First-principles data

Within rev-vdW-DF2, Pd3Rb2S4 (Fddd, no. 70) is found to have a heat of formation of -0.81 eV per atom.

ScBSb2 (P3m1, no. 156) was studied in PBE, where its heat of formation equals 0.19 eV per atom.

Within PBE, HfPbNSb (P3m1, no. 156) (remark: doubtful) is found to have a heat of formation of -0.53 eV per atom.

As measured, NbN (phase not stated) has a formation enthalpy of -235.1 kJ/mol, or -1.218 eV/atom (298 K). Within LDA, NbN (Fm-3m) is found to have a heat of formation of -1.44 eV per atom.

Within PBEsol, AuGaBi2 (P3m1) (remark: doubtful: it includes the strain energy of another functional's geometry) is found to have a heat of formation of 0.31 eV per atom.

LuTbCr4 (F-43m) was studied in PBEsol, where its heat of formation equals 0.31 eV per atom.

Within SevenNet-0 (machine-learned potential), Sc2InAl3Cd3O12 (Cm) is found to have a heat of formation of -2.36 eV per atom.

Within PET-MAD-S 1.6 (machine-learned potential), Ge5HfN8 (Pm) is found to have a heat of formation of -0.39 eV per atom.

Within PBEsol, Ni2In3Al (Cmmm) is found to have a heat of formation of -0.20 eV per atom.

MoHfN2 (P-6m2, no. 187) was studied in PBE, where its heat of formation equals -0.92 eV per atom.

Al4Rh (I4/m, no. 87) was studied in revPBE (remark: doubtful: it includes the strain energy of another functional's geometry), where its heat of formation equals -0.38 eV per atom.

Within SevenNet-0 (machine-learned potential), GaTlSeTe (P6_3mc, no. 186) (remark: doubtful: it includes the strain energy of another functional's geometry) is found to have a heat of formation of -0.25 eV per atom.

Within PBE+D3(BJ), Hg3K2Ge2Se8 (C2, no. 5) (remark: doubtful: it includes the strain energy of another functional's geometry) is found to have a heat of formation of -0.49 eV per atom.

Hf2LaNaO6 (I-42m, no. 121) was studied in MACE-MPA-0 (machine-learned potential), where its heat of formation equals -3.43 eV per atom.

Within optB88-vdW, In2SSeTe (R3m) is found to have a heat of formation of -0.47 eV per atom.

MoTi2NbC4 (Cmm2, no. 35) was studied in LDA, where its heat of formation equals -0.20 eV per atom.

ordered Ta0.25Nb0.75O2 (P2/m, no. 10) was studied in PBE (remark: doubtful: it includes the strain energy of another functional's geometry), where its heat of formation equals -2.27 eV per atom.

Within PBE+D3(BJ), MoTiS3Se (P3m1, no. 156) is found to have a heat of formation of -1.05 eV per atom.

PbSrTi2O6 (Fm-3m) was studied in PBE, where its heat of formation equals -2.69 eV per atom.

Within PBEsol, MgGaAlO4 (R3m, no. 160) is found to have a heat of formation of -2.48 eV per atom.

Within SevenNet-l3i5 (machine-learned potential), PtRuMn6C2 (P4/mmm, no. 123) is found to have a heat of formation of -0.09 eV per atom.

In3PSb2 (I-4m2, no. 119) was studied in SevenNet-0 (machine-learned potential), where its heat of formation equals -0.11 eV per atom.

CsPbI2Br (Pmmm) (started as P21/m) was studied in PBEsol, where its heat of formation equals -1.23 eV per atom.

As measured, Bi2O3 (α, P21/c) has a formation enthalpy of -571 kJ/mol (298 K). ε-bismuth trioxide was studied in PBE+D3(BJ) (remark: doubtful: it includes the strain energy of another functional's geometry), where its heat of formation equals -1.20 eV per atom.